- Sc2Zn2Si (space group C2/m): DFT (PBEsol) R at 589 nm 49.13 %, refractive index n (λ = 589 nm) 3.206, optical extinction coefficient at a wavelength of 589 nm 2.742, refractive index n (λ = 193 nm) 1.182, optical extinction coefficient at a wavelength of 193 nm 2.188